Computed values

| Formula | Space group | Functional | Remark | Result |
|---|---|---|---|---|
| PaPu2F12 | C2/m | r²SCAN+U | - | states at the Fermi level per eV per atom of its element (Pa 6d) 0.008; states at the Fermi level per eV per atom of its element (Pa 5f) 0.23; states at the Fermi level per eV per atom of its element (Pu 6d) 0.008; states at the Fermi level per eV per atom of its element (Pu 5f) 4.24; states at the Fermi level per eV per atom of its element (F 2p) 0.023 |
| Zr2Cu3Ga | No. 69 | r²SCAN | - | width of hyperbolic range 0.00 eV; mean interband ε2 from 800 to 2500 nm 34 |
| Ba6Bi2AsP | P21/c | r²SCAN with spin–orbit coupling | - | r2SCAN gap with the coupling 0.91 eV |
| K3Ac2ScS6 | C2/m | r²SCAN with spin–orbit coupling | - | r2SCAN gap with the coupling 2.75 eV |
| Co6Ga5Ge | Cmmm | r²SCAN | - | field gradient Vzz (Ge) 0.94 ×10²¹ V/m²; field gradient's asymmetry (Ge) 0.31; quadrupole coupling size (Ge) 4.47 MHz; highest NQR line (Ge) 0.739 MHz |
| LaSc5Ir4 | No. 123 | r²SCAN | - | nearest neighbours (Sc–Ir) 2.74 Å; nearest neighbours (La–La) 3.21 Å |
| CaMnO2 | No. 166 | r²SCAN+U | - | largest spin moment within a sphere 4.31 μB |
| FeIrCl6 | No. 163 | r²SCAN+U+rVV10 shifted to the HSE06 gap | - | refractive index at 589 nm (across c) 3.27; refractive index at 589 nm (along c) 2.59 |
| dinickel silicide | No. 59 | r²SCAN | - | mean Bader basin volume (Ni) 10.8 Å³; mean Bader basin volume (Si) 10.8 Å³ |
| monoclinic lutetium nickelate | - | r²SCAN+U | - | magnetisation 0.23 T |
| Ti5Ni4Zn | P4/mmm | r²SCAN | - | states at the Fermi level per eV per atom of its element (Ti 3d) 0.95; states at the Fermi level per eV per atom of its element (Ni 3d) 0.53; states at the Fermi level per eV per atom of its element (Zn 3d) 0.014 |
| Ac2AsH2I | No. 164 | r²SCAN | - | quadrupole coupling size (I) 209 MHz; highest NQR line (I) 62.6 MHz |
| Cs3ScSe3 | No. 12 | HSE06 | - | calculated least direct gap 3.21 eV; calculated band gap with spin-orbit coupling 3.17 eV |
| Sr3ZnGe3 | C2/m | r²SCAN | - | mean Bader charge (Sr) 1.32 e; mean Bader charge (Zn) -0.14 e; mean Bader charge (Ge) -1.27 e |
| Ba2PdAg3Sb4 | No. 115 | r²SCAN+rVV10 | - | interband ε2 (3 eV) 12; interband ε2 (5 eV) 7.2 |
| LuAgPb | No. 189 | r²SCAN | - | electrons per atom (filled shells, Lu 5d) 2.1; band centre from the Fermi level (filled shells, Lu 5d) -2.65 eV; electrons per atom (filled shells, Lu 4f) 14; band centre from the Fermi level (filled shells, Lu 4f) -6.05 eV; electrons per atom (filled shells, Ag 4d) 9.8; band centre from the Fermi level (filled shells, Ag 4d) -5.37 eV |
| C26H28O4 | No. 2 | r²SCAN+rVV10 | - | electron density of states mass 10 m_e; effective density of conduction states at 300 K 8e+20 per cm³; distance to the next conduction band 0.01 eV; hole mass 3.9 m_e; hole density of states mass 6.4 m_e; effective density of valence states at 300 K 4e+20 per cm³ |
| TaNbNiP | No. 11 | r²SCAN | - | elastic constant (C46) -16.0 GPa |
| V4GaC2S | No. 187 | r²SCAN | - | shear modulus 128 GPa; Young's modulus 314 GPa; Poisson ratio 0.23; density 5.95 g/cm³; hydrostatic bulk modulus 194 GPa; universal anisotropy index 0.23 |
| Mg5Au4Al4 | I4/m | r²SCAN | - | volume 18.4 Å³/atom |
| La2AuZn4Ga3 | No. 115 | r²SCAN | metallic, and in good metals electrons carry most of the heat | bulk over shear modulus 1.98; longitudinal sound speed 4.20 km/s; transverse sound speed 2.31 km/s; mean sound speed 2.57 km/s; Debye temperature 283 K; minimum lattice thermal conductivity 0.67 W/(m K) |
| RbHgClF2 | No. 123 | r²SCAN | - | energy above hull 61 meV/atom; cohesive energy 2.72 eV/atom; density 5.41 g/cm³; formation energy with spin-orbit coupling -1.857 eV/atom |
| Ag2HgNpO6 | No. 2 | r²SCAN | - | electrons per atom (filled shells, Np 5f) 3.6; band centre from the valence band top (filled shells, Np 5f) -2.72 eV; electrons per atom (filled shells, O 2p) 4.6; band centre from the valence band top (filled shells, O 2p) -3.31 eV |
| Ca2PdH6 | I4/mmm | r²SCAN | - | shear modulus 45.6 GPa; Young's modulus 111 GPa; Poisson ratio 0.22; density 3.57 g/cm³; hydrostatic bulk modulus 65.5 GPa; universal anisotropy index 0.18 |